First-principles data

formula & space group & case & method & r²SCAN-based G₀W₀ offset of the lowest unoccupied d level above the conduction band edge [eV] \\
\hline
BeF₄Fe₂O₄S & Amm2 & start: r²SCAN & spin-polarised G₀W₀@r2SCAN & 0.00 \\
F₆FeKRb₂ & Fm3̄m & - & spin-polarised G₀W₀@r2SCAN & 0.00 \\
F₈FeLiMn₂ & P1̄ & start: r²SCAN & spin-polarised G₀W₀@r2SCAN & 0.00 \\
perovskite KVF3 & Pm-3m & start: r²SCAN & spin-polarised G₀W₀@r2SCAN & 2.03 \\